DFT results

compound  symmetry  case  method  remark  E_rel (reference: Pm ordering, 54% unlike pairs) [meV atom⁻¹]
Hf4Se5S3  Pm  Pm order with 50% unlike pairs  optB86b-vdW  doubtful: it includes the strain energy of another functional's geometry  0.488